Crystal; Symmetry; Method; Result
Mn2 Nb1 Pt9; P4/mmm; DFT-r2SCAN; "electrons per atom (filled shells, Nb 4d) 4.1; band centre from the Fermi level (filled shells, Nb 4d) -3.90 eV; electrons per atom (filled shells, Mn 3d) 5.5; band centre from the Fermi level (filled shells, Mn 3d) -2.88 eV; electrons per atom (filled shells, Pt 5d) 9.0; band centre from the Fermi level (filled shells, Pt 5d) -3.59 eV"
KPrGeSe4; P21; r²SCAN+rVV10; "nearest neighbours (Ge–Se) 2.32 Å; nearest neighbours (Pr–Se) 3.01 Å; nearest neighbours (K–Se) 3.32 Å"
B2 Mg1 O6 Pt1; R3̄; DFT-r2SCAN; "bulk over shear modulus 1.80; longitudinal sound speed 6.88 km/s; transverse sound speed 3.89 km/s; mean sound speed 4.32 km/s; Debye temperature 613 K; minimum lattice thermal conductivity 1.9 W/(m K)"
Fe4 Nb1 W1; F4̄3m; DFT-r2SCAN; "nearest neighbours (Fe–Fe) 2.41 Å; nearest neighbours (Nb–Fe) 2.83 Å; nearest neighbours (W–Fe) 2.83 Å"
B2 Cu1 O6 Sr2; C2/m; r²SCAN+U; "electrons per atom (filled shells, Cu 3d) 9.2; band centre from the valence band top (filled shells, Cu 3d) -3.45 eV; electrons per atom (filled shells, B 2p) 1.0; band centre from the valence band top (filled shells, B 2p) -4.37 eV; electrons per atom (filled shells, O 2p) 5.1; band centre from the valence band top (filled shells, O 2p) -2.71 eV"
Au1 Ba1 Ca1 Te3; Cmcm; r²SCAN+rVV10; "reflectance (450 nm) 27 %; reflectance (550 nm) 19 %; reflectance (633 nm) 14 %; reflectance (650 nm) 13 %"
Dy1 Ge1 Pt1; Pnma; DFT-r2SCAN; "states at the Fermi level per eV per atom of its element (Dy 5d) 0.47; states at the Fermi level per eV per atom of its element (Pt 5d) 0.23; states at the Fermi level per eV per atom of its element (Ge 4s) 0.026; states at the Fermi level per eV per atom of its element (Ge 4p) 0.37"
Sc2OSe2; Ibam; DFT-HSE06; computed band gap 0.57 eV
wurtzite-stannite Ag₂ZnGeS₄; -; DFT-r2SCAN; "electrons per atom (filled shells, Ag 4d) 9.8; band centre from the valence band top (filled shells, Ag 4d) -3.14 eV; electrons per atom (filled shells, Zn 3d) 10; band centre from the valence band top (filled shells, Zn 3d) -6.84 eV; electrons per atom (filled shells, Ge 4s) 1.2; band centre from the valence band top (filled shells, Ge 4s) -10.74 eV"
Ca1 Co1 La4; P2₁/m; DFT-r2SCAN; "nearest neighbours (La–Co) 2.66 Å; nearest neighbours (Ca–La) 3.63 Å"
Fe2PoCl8; C2/m; DFT-HSE06; computed band gap 2.40 eV
Y4TeS2; R-3m; r²SCAN+rVV10; "nearest neighbours (Y–S) 2.71 Å; nearest neighbours (Y–Te) 3.09 Å"
Br6 Co1 Cs2 Pb1; C2/m; DFT-HSE06; computed band gap 3.27 eV
Ba2 Ga3 In1; Fmmm; DFT-r2SCAN; mean interband ε2 from 800 to 2500 nm 22
Cr1 Mg1 Pd6; P4/mmm; DFT-r2SCAN; states at the Fermi level 0.98 per eV per atom
Ba2 Cl7 Er1; P2₁/c; r²SCAN+rVV10; "nearest neighbours (Er–Cl) 2.64 Å; nearest neighbours (Ba–Cl) 3.06 Å"
B6 Ca3 H2 O13; P1̄; DFT-r2SCAN; "mean Bader basin volume (Ca) 12.0 Å³; mean Bader basin volume (H) 1.5 Å³; mean Bader basin volume (B) 1.3 Å³; mean Bader basin volume (O) 13.8 Å³"
Ag3 Ca2 Ga4 In1; P4̄m2; DFT-r2SCAN; "electrons per atom (filled shells, Ga 4s) 1.3; band centre from the Fermi level (filled shells, Ga 4s) -6.22 eV; electrons per atom (filled shells, Ga 4p) 2.6; band centre from the Fermi level (filled shells, Ga 4p) -2.61 eV"
As1 Ba1 O3; P1; DFT-r2SCAN; r2SCAN gap without the coupling 4.04 eV
Cu1 Ni2 Zn1; P4/mmm; DFT-r2SCAN; "reflectance (450 nm) 55 %; reflectance (550 nm) 58 %; reflectance (633 nm) 61 %; reflectance (650 nm) 61 %"
Fr1 Li1 S1; P4/nmm; r²SCAN+rVV10; bulk modulus 24 GPa
Co2 Ni1 Sc3 Sn3; P6̄2m; DFT-r2SCAN; "field gradient Vzz (Sn) 13.2 ×10²¹ V/m²; field gradient's asymmetry (Sn) 0.81"
Ag1 Ba1 Mg1 Sb2; I4̄m2; r²SCAN+rVV10; states at Fermi level with spin-orbit coupling 0.33 per eV per atom
MgNbO3F; C2/m; r²SCAN shifted to the HSE06 gap; "onset of direct absorption at 1 per μm 6.09 eV; computed onset above band gap 0.06 eV; onset of direct absorption at 10 per μm 6.29 eV; direct absorption at 589 nm 0.00 per μm; efficiency of an ideal solar cell 0.5 μm thick by direct absorption 0.0 %"
Ir1 La2 Pt1 Zn1; P4/nmm; DFT-r2SCAN; "reflectance (450 nm) 50 %; reflectance (550 nm) 50 %; reflectance (633 nm) 56 %; reflectance (650 nm) 56 %"
Sr4Pb3SnTe8; R-3m; r²SCAN+rVV10; volume 35.6 Å³/atom
As1 Ba1 O6 Pd1; P312; DFT-r2SCAN; formation energy -1.43 eV/atom
C₈H₁₂N₂O₃; P2₁; r²SCAN+rVV10; computed band gap 5.66 eV
F7 Fe1 Mn1 Na2; Imma; r²SCAN+U; "nearest neighbours (Fe–F) 1.93 Å; nearest neighbours (Mn–F) 2.05 Å; nearest neighbours (Na–F) 2.22 Å"
Y6Ag5In; Cmmm; DFT-r2SCAN; "permittivity at 633 nm (ε1) -2.1; permittivity at 633 nm (ε2) 9.7"
Cu3 Ru1 Zn4; P4/mmm; DFT-r2SCAN; "unscreened plasma energy of free electrons 4.88 eV; least unscreened plasma energy over polarisations 4.73 eV; lowest plasmon 13.99 eV; plasmonic quality −ε1/ε2 at 633 nm 0.23; sunlight absorbed by an opaque piece 36 %; daylight through a 10 nm film 22 %"
CrO2Cl2; P21; DFT-HSE06; "computed least direct gap 3.50 eV; computed band gap with spin-orbit coupling 3.46 eV"